First-principles data

Formula & Space group & Theory & Remark & ΔH$_f$ [eV/atom] \\
\hline
trigonal Ga$_3$AlP$_2$As$_2$ & P3m1, #156 & WC & doubtful: it includes the strain energy of another functional's geometry & -0.38 \\
tetragonal GeInSbS$_4$ & I$\bar{4}$m2, #119 & PET-OMAD-S (machine-learned potential) & - & -0.30 \\